Crystal	Symmetry	System	Functional	Remark	Electron band mass [mₑ]	experimental value
Ga3AlN4	P3m1	-	DFT-PBEsol	-	0.22	-
Sr2HfTiO6	Pmm2, no. 25	-	DFT-PBE	-	1.80	-
SnSi5C6	Pm	+1.5% biaxial strain in the (001) plane, other dimensions held	DFT-PBEsol	-	0.30	-
As3N5	Imm2, no. 44	+2.4% (100) biaxial strain	DFT-PBEsol	-	0.25	-
ordered CdS0.5Te0.5	P-4m2, no. 115	-	DFT-PBE	-	0.06	-
Al3SbAs2	I-4m2, no. 119	-	DFT-PBEsol	doubtful	0.33	-
SnSi6C7	I-4m2	-1% biaxial strain in the (001) plane	DFT-PBE	-	0.30	-
alpha-Si3N4	P31c, no. 159	+1.2% [0001] uniaxial strain	GFN1-xTB (tight binding)	-	0.94	Si3N4 (amorphous): electron mass = 0.5 m_e (film, approximate value)
K3LaCl6	Fm-3m, no. 225	-	DFT-PBEsol	-	0.51	-
CO2	I-4m2, no. 119	-	DFT (LDA)	-	1.15	-
LaSc2AlN4	P2/m	-	DFT-PBE	-	0.27	-
Ca2Mg2OF6	Pmmn, no. 59	-1% (001) biaxial strain	DFT-PBEsol	-	0.51	-
GeSi2O6	C222, no. 21	+1% [100] uniaxial strain	DFT-PBE	-	0.54	-
TlInSeTe	Ima2, no. 46	+2% (010) biaxial strain	DFT-PBE	-	0.43	-
beta-Mg3As2	-	-2% (10-10) biaxial strain	DFT-PBEsol	-	0.32	-
SnMgO2	P21/m	-	DFT-PBEsol	-	0.65	-
Mg2SnGeO6	R3, no. 146	-	DFT-PBEsol	-	0.31	-
ordered AlP0.75Sb0.25	Cm, no. 8	under +1.2% shear between [010] and [001]	DFT-PBEsol	doubtful	0.32	-
Sr2CaZr2O7	I4mm, no. 107	constrained to the Sr2CaTi2O7 lattice	vdW-DF-cx	-	0.47	-
YNbO4	Cmmm, no. 65	at p = 2.5 GPa	DFT-PBE	-	0.87	-
WO3	Cmcm, no. 63	-	DFT-PBE	-	0.40	WO3 (P21/c): electron mass = 0.9 m_e (298 K, approximate value)
MgNiO2	P3m1, no. 156	-	DFT-PBE	doubtful	2.60	-
CdSnSi2O7	C2	-0.75% biaxial strain in the (001) plane	DFT-PBE	-	0.36	-
Li4MoCrO8	Amm2, no. 38	-1.6% [010] uniaxial strain	DFT-PBEsol	doubtful	5.05	-
WS2	P6_3/mmc, no. 194	-	PBE+D3(BJ)	-	0.50	-
ordered PbS0.2Te0.8	I4/mmm, no. 139	-0.75% (001) biaxial strain	DFT-PBE	-	0.19	-
ScCu2InO4	C2/m	-1% biaxial strain in the (001) plane	DFT-PBE	-	0.52	-
ordered WS0.75Se1.25	P3m1, no. 156	-	GFN1-xTB (tight binding)	-	0.75	-
CaPbHf2O6	Amm2	-	DFT-PBE	-	0.70	-
Ga2Ge4O11	P-1, no. 2	constrained to the In2Ge4O11 lattice	DFT (LDA)	-	0.33	-
MoSSe	Cm, no. 8	-1.2% (100) biaxial strain	GFN1-xTB (tight binding)	-	0.97	-
LuScSi2O7	C2, no. 5	-3% (001) biaxial strain	DFT-PBEsol	-	2.10	-